Computed values

Task: estimate the PBEsol result for NaLa2TaS5O (P1, triclinic) (remark: doubtful: the cell and its end members may not have kept one structure).
Answer: enthalpy of mixing ΔH_mix from the R3 end members NaLa2TaO6 and NaLa2TaS6 -29.72 meV atom⁻¹